According to r2SCAN+rVV10//rev-vdW-DF2, SiH4(a) + Cl(a) → SiH3(a) + HCl(a) on CoSi2(111) (Si-terminated) (remark: the same calculation in rev-vdW-DF2 missed its lab check; an adsorbed state has a lower form, perhaps behind a barrier; only an estimate, as no saddle converged) has an activation energy relative to the separately adsorbed reactants of 0.50 eV.
At the ωB97X-D3(BJ) level, the transition state of the gas-phase reaction Al(CH3CH(CH3)O)(CH3)2 + SiCl(OSiH3)3 → Al(CH3)2Cl + Si(OSiH3)3(OCH(CH3)2) (singlet path; second reactant: a molecular model of a chloride; surface modeled: silica) shows a magnitude of the imaginary vibrational frequency of 102 1/cm and an overall charge on the first reactant's atoms by Hirshfeld (stockholder) partitioning of -0.07 e.
According to ωB97M-V//ωB97X-D3(BJ), the dissociation of an isolated SnClI molecule into SnI and Cl⁻ upon capture of a free electron (remark: not checked against measurements) has a reaction threshold energy from thermochemistry at 0 K of 0.22 eV.
According to ωB97X-D3(BJ), gaseous RuF(CO)2⁺ (singlet, cation of: dicarbonylfluororuthenium) (remark: a ground state's spin is unsure) has an E_ZPE of 0.528 eV, a lowest harmonic vibrational frequency of 108 1/cm and a highest ν_harm of 2289 1/cm.
At the r2SCAN+rVV10 level, pseudomorphic Ru/Ir(111) (3 ML) shows a WF of 5.08 eV, a shortest interfacial bond length to substrate Ir of 2.68 Å, a net atomic charge from Bader analysis, per first-layer atom of 0.11 e, an absolute Hirshfeld spin moment per atom of the top layer of 0.00 μ_B and a top-layer d-band center, εd − EF of -1.57 eV.
According to rev-vdW-DF2//r2SCAN+rVV10, the reaction O-H* + SiH(NMe2)3 → O-SiH(NMe2)2* + HNMe2 (SiH(NMe2)3 = tris(dimethylamino)silane) on methylated amorphous SiO2 with 2.8 Si-CH3/nm² and 1.4 OH/nm² (model of SiOCH) (lateral cell area: 1.45 nm²) (remark: not checked against measurements; one patch of a glass that a learned potential made; the slab may have a lower form) has a reaction energy from the separated reactants to the separated products of -0.94 eV.
According to r2SCAN+rVV10, the reaction Si-O + H2 → Si-H + H-O of one molecule with one Si-O bond in amorphous silicon oxycarbide with 9% C and no H (modelled as Si42C10O64) (at one 1.61 Å bond picked as typical, with the attacked Si bonded to 4 O, and the leaving O to 2 Si at an angle of 121° to the bond, with the molecule beside it, before it reacts) (remark: the glass is a bond-switching model) has a net atomic charge on the attacked Si (Bader) of 3.25 e, a QTAIM charge of the leaving O atom of -1.62 e, a QTAIM charge of the molecule's attacking H atom of 0.01 e and a partial charge (Bader) on the transferred H of 0.00 e.
At the r2SCAN+rVV10 level, the reaction Si-OH + H2O → Si-OH + H2O of one molecule with one Si-OH bond in amorphous SiO2 with one OH group to six Si (modelled as Si36O75H6) (at one 1.61 Å bond picked for a low transition state, with the attacked Si bonded to 4 O, and the leaving O to 1 H and 1 Si at an angle of 120° to the bond) (remark: the glass is a bond-switching model; an exchange, so it measures only a rearrangement of the glass) shows a ΔE_ZPE for the reaction of the free gas with the empty glass, with the by-product removed to the gas phase of 0.00 eV.